Calculated properties

We ran PET-OMat-S (machine-learned potential) on orthorhombic Mg3PAs (Pmm2) (biaxial ε∥ = +2%, (001) plane) and found that its energy relative to the unstrained cell is 6.149 meV/atom and its mean in-plane stress, positive in tension is 2.061 GPa.
We ran WC on trigonal Al2GaPAs2 (P3m1) (biaxial ε∥ = -1%, (0001) plane) and found that its energy relative to the unstrained cell is 2.426 meV/atom and its mean in-plane stress, positive in tension is -1.763 GPa.